First-principles data

Formula; Space group; Theory; Result
gadolinium iridate (Gd2Ir2O7); No. 227; DFT-r2SCAN; "saturation magnetisation μ_0M_s 1.39 T; spin polarization of the density of states at the Fermi level -78 %"
Fe1 In2 Sc6; No. 189; DFT-r2SCAN; "saturation magnetisation μ_0M_s 0.065 T; spin polarization of the density of states at the Fermi level 44 %"
Bi2 La4 Si1; No. 122; r2SCAN+rVV10; "saturation magnetisation μ_0M_s 0.082 T; spin polarization of the density of states at the Fermi level 3 %"
Ca1 Cu3 Ga2 O12 Ru2; No. 201; r2SCAN+U; saturation magnetisation μ_0M_s 0.17 T